La3MgN (Pm-3m), (111) surface by r²SCAN+rVV10 -> surface energy 1.1 J/m2
AgHg₂BS₄ (Pmn2₁), Ge_S by r²SCAN, against HSE06's band edges -> defect's donor level, below the conduction-band bottom 0.73 eV, defect's acceptor level, above the valence-band top 1.32 eV, defect's deepest level, from the nearer band edge 0.73 eV